Simulation summary

Q: What does DFT-PBEsol give for tetragonal CdCuAs (I41md)?
A: The volume per atom is 18.4 Å³/atom.

Q: What does EAM (force field) give for orthorhombic WCoNi6 (Fmmm) (remark: without LO-TO splitting)?
A: The highest optical phonon frequency at Γ is 313 1/cm.

Task: estimate the hybrid DFT (HSE06) result for orthorhombic Sc4SiSe3 (Cmmm).
Answer: volume per atom 20.3 Å³/atom

Q: What does PBEsol+DMFT give for Pd2Al (P63/mmc)?
A: The largest long-lived d-shell local moment in the paramagnetic state is 0.011 μ_B, the largest instantaneous d-shell magnetic moment is 0.686 μ_B and the mass enhancement factor is 1.008.

Task: estimate the DFT-PBEsol result for trigonal InAlPAs (P3m1) (-3% uniaxial strain parallel to [1-100]) (remark: doubtful).
Answer: average electron effective mass 0.36 m0

Task: estimate the AM05 result for Al4ZrGeSe10 (Amm2) (remark: doubtful: it includes the strain energy of another functional's geometry).
Answer: E_f -0.63 eV atom⁻¹

Q: What does DFT (LDA) give for tetragonal Cd2ZnSe2Te (I-4m2)?
A: The volume per atom is 26.7 Å³/atom.

Task: estimate the DFT (r2SCAN) result for rhombohedral Sc4PtPd2Zn (R-3m).
Answer: elastic stiffness c33 177.3 GPa, elastic stiffness c44 29.59 GPa, Poisson's ratio (Voigt–Reuss–Hill average) 0.363, polycrystalline longitudinal sound velocity 4.632 km s⁻¹, transverse wave speed c_T in a polycrystalline solid 2.149 km s⁻¹ and Debye characteristic temperature from elastic data 275.1 K